First-principles data

1. F-43m CdTe containing 9.0×10²⁰ cm⁻³ of Cl_Te defects (6.25% of Te sites), periodic impurity array (q = 0), undoped r2SCAN+rVV10 latt. params., w/o SOC: DFT-r2SCAN (remark: the same calculation in HSE06 missed its lab check) rise of the absorption edge (undoped host with as many electrons in rigid bands) 1.275 eV, optical effective mass (undoped host with as many electrons in rigid bands) 0.368 m_e, unscreened plasma energy (undoped host with as many electrons in rigid bands) 1.84 eV
2. fluorinated monoclinic HfO2(-111) surface (18.3 F/nm²), C atom (bonded to 3 H and N; one of 6 alike) of intact adsorbed ZrCp(NMe2)3, coverage 0.76 × 10¹⁴ cm⁻²: r2SCAN on r2SCAN+rVV10 geometries (remark: the surface is metastable, as it has a lower form; partly dissociated, with a bond stretched by over 18%; a bond of the surface opens) Bader charge of C (ground state) 0.29 e, Bader charge of C (with the core hole, counting its charge) -0.80 e, adsorbate's gain of Bader electrons with the core hole (which overstates the charge transfer) 0.14, range of the initial-state C 1s shifts over the like atoms (highest less lowest) 0.78 eV
3. amorphous phase of Cu2Al3, rapidly cooled from the liquid state: LDA on PBEsol geometries (remark: a learned potential made the glass) density of states at the Fermi level 0.31 states/(eV atom), energy above the P-3m1 crystal 0.091 eV/atom
4. iPr-dad adsorbed on Ni/Si-terminated NiSi(010) (axes b < a < c), iPr-dad: 1,4-diisopropyl-1,4-diazabutadiene: optB88-vdW//rev-vdW-DF2 (remark: the same calculation in rev-vdW-DF2 missed its lab check on binding energies) harmonic free energy of adsorption at 10 Pa (200 °C) -1.74 eV, harmonic free energy of adsorption at 10 Pa (300 °C) -1.42 eV, harmonic free energy of adsorption at 10 Pa (400 °C) -1.10 eV